1. W at a symmetric tilt GB (Σ11, GB plane (332), rotation axis [1-10]) in Mo (bcc), taking the place of molybdenum atoms, 1.07 solute atoms per square nanometre: r²SCAN (remark: the solute's site lies off the boundary plane) d_min(W-Mo) 2.72 Å, Bader charge of the W solute -0.17 e, increase in normal expansion over the pure, solute-free grain boundary 0.00 Å